Ta3In2Se6(10-11) slab (R32), 10.1 Å film; DFT-r2SCAN (remark: doubtful: it includes the strain energy of another functional's geometry); E_surf 0.86 J/m^2
Cd2P3I (C2/c), (010) surface, 13.9 Å film; PET-OMat-S+D3(BJ) (machine-learned potential); E_surf 0.90 J/m^2
Pt5Ni (P-62m), (10-10) surface, 4.1 Å film; DFT-r2SCAN (remark: doubtful); E_surf 2.03 J/m^2
TiNb2(001) slab (Cmcm), 4.7 Å film; DFT-r2SCAN; E_surf 2.00 J/m^2